formula & symmetry & case & expt. & functional & result \\
\hline
rock salt sodium fluoride & Fm-3m & (111) biaxial strain, ε = +1% & unstrained NaF (NaCl structure, Fm-3m): band gap = 12.0 eV (approximate value) & GW (G₀W₀@PBE) & calculated smallest valence-to-conduction band gap at the same k-point 10.32 eV \\
IrNi & P4/mmm & - & - & r2SCAN meta-GGA & atomic volume 12.5 Å³ per atom \\
Ir2PtNiSi4 & Amm2 & -1.2% biaxial strain in the (010) plane & - & DFT (PBEsol) & DOS near E$_{F}$ (about ±0.2 eV) 0.314 states/eV per atom; elastic strain energy 3.560 meV per atom; mean in-plane normal stress in the tension-positive convention -3.361 GPa \\
TiTaO$_{4}$ & Cmmm & - & - & r2SCAN meta-GGA & net spin moment 0.13 μ_B/atom \\